Calculated properties

r²SCAN + T-matrix and Boltzmann transport run on diamond (carbon), La_C, neutral, 1 unpaired electron, 1e20 defects/cm³ (remark: this method missed its lab check; leaves out scattering by the defect's spin or reorientation; rough, as its electronic state depends on the k-points; the force constants are rough) finished: κ_lat(200 K) = 469 W/mK, κ_lat(400 K) = 344 W/mK, κ_lat(600 K) = 322 W/mK
r²SCAN + T-matrix and Boltzmann transport run on beta-carborundum, Ga_C, charge +1, 2 unpaired electrons, no free-carrier scattering, 1e20 defects/cm³ (remark: this method missed its lab check on dopants that give free carriers; the defect's scattering is probably a little low; leaves out scattering by the defect's spin or reorientation; may not be converged in the phonon mesh; rough, as its electronic state depends on the k-points) finished: κ_lat(200 K) = 219 W/mK, κ_lat(400 K) = 135 W/mK, κ_lat(600 K) = 101 W/mK